DFT results

Within RS-DDH, ordered CdS0.5Se0.5 [P-4m2, tetragonal] is found to have a computed widest gap near the Fermi level of 1.844 eV and a computed gap between filled and empty levels of 1.844 eV. Within SevenNet-l3i5 (machine-learned potential), the (110) face of Ag1 Co1 Hf4 [P4/mmm, tetragonal] (t_film = 6.7 Å) is found to have a surface energy of 1.5 J/m2. A Fe substitutional on Ge in ordered Sn0.5Ge0.5O2 [Cmmm, orthorhombic] (1/8 substitution) was studied in HSE06 (remark: doubtful: it includes the strain energy of another functional's geometry), where its substitution energy equals 1.9 eV. Within HSE06, Pd7 Sn1 Te8 [P2/m, monoclinic] (middle impurity pair) is found to have a density of states within about 0.4 eV of the Fermi level of 0.443 states/eV per atom. Cl substituting for S (site 7 of 7) in W4S7Te [Pm] (1 in 28) was studied in r²SCAN+D3(BJ), where its lattice constant a equals 5.534 Å, its lattice constant b equals 3.208 Å, its lattice constant c equals 12.78 Å, its mean distance from the doped site to its 3 nearest neighbours equals 2.503 Å and its change in volume per atom equals -0.245 %. SnS [P4/nmm] was studied in MACE-MPA-0 (machine-learned potential) (remark: doubtful: it relaxed to a cell whose proportions differ from the given one's by over 8%), where its formation energy equals -0.4 eV/atom. Experimentally, SnS (Pnma) has a formation enthalpy of -100 kJ/mol (298 K). Cd2 Pb2 Se5 Sn1 [R-3m, rhombohedral] was studied in PET-OMAD-S (machine-learned potential), where its lowest optical phonon at the zone centre (negative if imaginary) equals 34.98 cm⁻¹. Within PBEsol, the (101) face of Ca5 Ga1 [P4/mmm, tetragonal] (t_film = 10.9 Å) is found to have a mean distance to the nearest neighbour of 3.339 Å, a distance between the film's outermost nuclei of 10.17 Å and a shortest distance between two atoms of 3.016 Å.